compound & symmetry & theory & remark & result \\
\hline
orthorhombic Ca$_{4}$Pd$_{3}$Si & Pmm2, #25 & r²SCAN & - & formation energy from the elements -0.65 eV per atom \\
BaSrLaBiO6 & P-1 & r²SCAN & - & effective mass of holes at an angle of 4° to [1$\bar{1}$0] 2.9 m₀; hole effective mass at 5° from the c axis 4.3 m₀; effective mass of holes at an angle of 7° to [110] 10 m₀ \\
monoclinic K$_{3}$Ce$_{2}$PaS$_{6}$ & C2/m, #12 & r2SCAN+rVV10 & - & mean atoms-in-molecules (AIM) charge on K 0.80 e; mean atoms-in-molecules (AIM) charge on Ce 1.80 e; mean atoms-in-molecules (AIM) charge on Pa 2.14 e; mean atoms-in-molecules (AIM) charge on S -1.36 e \\
monoclinic Y$_{2}$Co$_{2}$SnSiC & Cm, #8 & r²SCAN & - & net spin moment 0.00 Bohr magnetons per atom \\
monoclinic Pt$_{8}$B$_{2}$P & C2/m, #12 & r²SCAN & - & real part of the dielectric function at 633 nm 1.9; absorptive part ε$_{2}$ of the complex permittivity for 633 nm light 22 \\
natisite-type Na$_{2}$TiGeO$_{5}$ & - & r²SCAN & - & V$_{zz}$(Na) -1.93 ×10²¹ V/m²; (V$_{xx}$ − V$_{yy}$)/V$_{zz}$ at the Na site 0.96; absolute value of eQV_zz/h at the sodium nucleus 4.84 MHz; highest nuclear quadrupole resonance frequency of sodium 2.77 MHz; V$_{zz}$(Ti) 1.33 ×10²¹ V/m²; (V$_{xx}$ − V$_{yy}$)/V$_{zz}$ at the Ti site 0.00 \\
rhombohedral Rb$_{3}$Tl$_{3}$GeI$_{8}$ & R$\bar{3}$m, #166 & r2SCAN+rVV10 & - & atomic volume 46.9 Å^3/atom \\
rhombohedral Rb$_{3}$SbO$_{3}$Se & R3c, #161 & r2SCAN+rVV10 & - & Rb 4p orbital occupancy per atom 6.0; centroid of the occupied Rb 4p PDOS (E$_{VBM}$ = 0) -9.51 eV; Sb 5s orbital occupancy per atom 0.8; centroid of the occupied Sb 5s PDOS (E$_{VBM}$ = 0) -6.66 eV; Sb 5p orbital occupancy per atom 1.6; centroid of the occupied Sb 5p PDOS (E$_{VBM}$ = 0) -3.30 eV \\
Mn6C2N & P-31m & r²SCAN & - & Drude plasma frequency 3.19 eV; rms band velocity at the Fermi level 2.75 ×10⁵ m/s; ρ·λ 15.0 ×10⁻¹⁶ Ω m²; lowest free-carrier plasma energy 3.14 eV; largest principal value of ω$_{p}$ 3.28 eV; figure of merit ρλ along the optimal transport axis 13.0 ×10⁻¹⁶ Ω m² \\
delta-Tm$_{2}$S$_{3}$ & - & HSE & 4f levels left out & calculated E$_{g}$ (direct) 2.30 eV \\
orthorhombic Sc$_{2}$ZrRu$_{3}$Si$_{3}$ & Amm2, #38 & r²SCAN & - & atomic volume 15.5 Å^3/atom \\
tetragonal CaPt$_{2}$Au$_{4}$ & I4/mmm, #139 & r²SCAN & - & calculated electronic band gap 0.00 eV \\
monoclinic Tl$_{3}$U$_{2}$PuSe$_{6}$ & C2/m, #12 & r2SCAN+rVV10 & - & atomic volume 29.9 Å^3/atom \\
monoclinic Ag$_{2}$CdSiSe$_{3}$S & Cm, #8 & r2SCAN+rVV10 & - & pressure coefficient of the band gap dE_g/dP 56.4 meV/GPa; calculated dE_g/d ln V -3.08 eV; hydrostatic bulk modulus 54.6 GPa \\
tetragonal La$_{5}$Sc$_{4}$ & I4/mmm, #139 & r²SCAN & - & number of interstitial electrons per formula unit 0.36 \\
triclinic ZnIn$_{2}$TeS$_{3}$ & P1, #1 & r2SCAN+rVV10 & - & effective mass of holes at an angle of 7° to [11$\bar{1}$] 0.22 m₀; effective mass of holes at an angle of 19° to [111] 1.2 m₀; effective mass of holes at an angle of 19° to [1$\bar{1}$0] 3.7 m₀ \\